First-principles data

Calculations on LiCrSnS4 (space group Imma) with r2SCAN shifted to the HSE06 gap yield a RI (long-wavelength limit) of 2.65, a high-frequency dielectric constant of 7.01, a refractive index at 589 nm of 2.97, a Δn (long-wavelength limit) of 0.058, a 589 nm birefringence of 0.090 and a direct absorption onset at α = 1 μm⁻¹ of 2.18 eV. Calculations on PbC4N6 (space group Pnma) with r2SCAN shifted to the HSE06 gap with spin–orbit coupling yield a RI (long-wavelength limit) of 1.97, a high-frequency dielectric constant of 3.90, a refractive index at 589 nm of 2.04, a Δn (long-wavelength limit) of 0.606, a 589 nm birefringence of 0.670 and an Abbe number Vd of 19. With r2SCAN shifted to the HSE06 gap, we obtain for tetragonal MgMnSe2 (space group P4/mmm, No. 123) a RI (long-wavelength limit) of 2.62, a high-frequency dielectric constant of 6.89, a refractive index at 589 nm of 2.82, a Δn (long-wavelength limit) of 0.019, a 589 nm birefringence of 0.050 and a direct absorption onset at α = 1 μm⁻¹ of 2.81 eV. Calculations on triclinic C14H22CoN4O10 (space group P-1, No. 2) with r2SCAN+rVV10 shifted to the HSE06 gap yield a RI (long-wavelength limit) of 1.63, a high-frequency dielectric constant of 2.64, a refractive index at 589 nm of 1.64, a Δn (long-wavelength limit) of 0.220, a 589 nm birefringence of 0.233 and an Abbe number Vd of 50. With r2SCAN+rVV10 shifted to the HSE06 gap, we obtain for triclinic C12H14Cl2N2Pd (space group P-1, No. 2) a RI (long-wavelength limit) of 1.82, a high-frequency dielectric constant of 3.30, a refractive index at 589 nm of 1.86, a Δn (long-wavelength limit) of 0.232, a 589 nm birefringence of 0.253 and an Abbe number Vd of 26. With r2SCAN+rVV10 shifted to the HSE06 gap, we obtain for K2CdGeSe4 (space group I-42m) a RI (long-wavelength limit) of 2.32, a high-frequency dielectric constant of 5.38, a refractive index at 589 nm of 2.46, a Δn (long-wavelength limit) of 0.203, a 589 nm birefringence of 0.240 and an Abbe number Vd of 12. Calculations on NaMn2H2Si3BO11 (space group P-1) with r2SCAN+U shifted to the HSE06 gap yield a RI (long-wavelength limit) of 1.63, a high-frequency dielectric constant of 2.65, a refractive index at 589 nm of 1.64, a Δn (long-wavelength limit) of 0.016, a 589 nm birefringence of 0.016 and an Abbe number Vd of 67. Calculations on triclinic C7H9LiO9S (space group P-1, No. 2) with r2SCAN+rVV10 shifted to the HSE06 gap yield a RI (long-wavelength limit) of 1.72, a high-frequency dielectric constant of 2.95, a refractive index at 589 nm of 1.77, a Δn (long-wavelength limit) of 0.329, a 589 nm birefringence of 0.385 and an Abbe number Vd of 17.